Simulation summary

Crystal	Space group	Functional	Remark	Net moment [μB per atom]
LaLuMn4Ge4	P4/mmm, No. 123	DFT-r2SCAN	-	0.00
Er2O2(SeO4)	I41/acd, No. 142	r2SCAN+rVV10	4f moments left out	0.00
Cu2TaO4	Cc, No. 9	r2SCAN+rVV10	-	0.02
Mo7C2	P-3m1, No. 164	DFT-r2SCAN	-	0.00
Zr6Pb3C2O	P63/mcm, No. 193	DFT-r2SCAN	-	0.00
CaSbAs2	P-1	r2SCAN+rVV10	-	0.00
CoPd2Te2	Ibam, No. 72	DFT-PBEsol	-	0.00
ZnGa2SnN4	Pc	DFT-r2SCAN	-	0.00
V2Fe4Si5	Ibam, No. 72	DFT-r2SCAN	the magnetic order is undecided	0.32
MgNi2Bi	P3, No. 143	r2SCAN+rVV10	the magnetic order is undecided	0.20
VMoS4F	P1, No. 1	r2SCAN+rVV10	the magnetic order is undecided	0.15
CsK2CuGe4	Pnma	DFT-r2SCAN	-	0.00